the Al(111)/wz-Al0.67Sc0.33N(0001)/Al(111) heterostructure under short-circuit conditions (8 cation planes thick, ordered alloy with zigzag chains of the rarer cation, fcc Al strained to fit the film, abrupt single-domain model, with 2/3 N added for each outermost cation at its top interface, polarized toward the top interface) was studied in r2SCAN+rVV10 (remark: not checked against measurements; an electrode reconstructed), where its out-of-plane electric field in the film (negative if it opposes the polarization) equals 0.2 MV/cm.

a ferroelectric Pca2_1 Hf0.5Zr0.5O2(001) film sandwiched between W(110) electrodes under short-circuit conditions (8 cation planes thick, ordered alloy, bcc W strained to fit the film, abrupt single-domain model, polarization counted from cubic fluorite, with 1/2 O removed and 1/2 N added for each outermost cation at its top interface, polarized away from the top interface) was studied in r2SCAN+rVV10 (remark: not checked against measurements), where its out-of-plane electric field in the film (negative if it opposes the polarization) equals 1.4 MV/cm.